Simulation summary

amorphous mixed oxide of indium, gallium and zinc in the atomic proportions 1:1:2, Ga atom (neighbours O at 1.83, 1.91, 1.99, 2.03 and 2.20 Å; nearest metal Zn at 2.98 Å; 2.49 Å from the defect) at an O vacancy (charge +2; the missing O was bonded to 1 In, 1 Ga and 2 Zn; nearest metals Zn at 1.7 Å, In at 2.3 Å, Ga at 2.5 Å, Zn at 3.1 Å and Zn at 3.3 Å) by LAK on r2SCAN geometries (remark: such values missed their lab check; a learned potential made the glass; includes a lasting rearrangement of the glass) -> nuclear quadrupole coupling constant C_Q of ⁷¹Ga -27.2 MHz, asymmetry parameter of the nuclear quadrupole interaction 0.35
zinc-blende InP, indium monovacancy (V_In), defect charge -3, concentration 1e20 cm⁻³, carrier-phonon scattering not included by HSE06 (partly with r2SCAN force constants) + T-matrix and Boltzmann transport (remark: the same calculation in r2SCAN missed its lab check on dopants that give free carriers; the defect's scattering is probably a little low; the change in the bonds probably reaches beyond the atoms calculated; from a small supercell, whose images affect the defect strongly; a lower structure may have been missed; this charge state may not be the stable one) -> drop in κ_lat at T = 300 K 77 %, defect-induced thermal resistivity at 300 K 46 m K/kW